DFT results

## α-cristobalite SiO2(101) surface with 4.9 single silanol groups per nm², band of the bend of OH bonded to Hf (mixed with the motion of the slab's own bonds; torsion of OH bonded to Si; one mode per cell) at the reacting site before the step Hf-O-H* + ZnEt2 → Hf-O-ZnEt* + C2H6 (earlier: HfCl4 binds at O-H and loses Cl as HCl, then H2O replaces the grafted group's Cl with OH, releasing HCl (three times)), cell covering 1.6 square nanometres
r²SCAN+rVV10 results
remark: not checked against measurements; less sure, as it couples to atoms that were held
infrared intensity per cell for polarization perpendicular to the surface: 5.2 km/mol